1. 1T-Nb2CS2 (No. 164), at the r2SCAN equilibrium geometry: LAK (remark: without dispersion, so weakly bound layers or chains may lie too far apart) mean Fermi velocity vF 5.96 ×10⁵ m/s
2. breakdown of CH2CH already adsorbed on copper (111) into CH2* and CH*: harmonic transition-state theory on r²SCAN+rVV10//rev-vdW-DF2 (remark: the same calculation in rev-vdW-DF2 missed its lab check on barriers) log10 k_fwd (s⁻¹) at 200 °C -3.4, log10 k_fwd (s⁻¹) at 300 °C -0.6, log10 k_fwd (s⁻¹) at 400 °C 1.4, log10 of the reverse rate constant in s⁻¹ at 300 °C, per site at unit coverages 10.2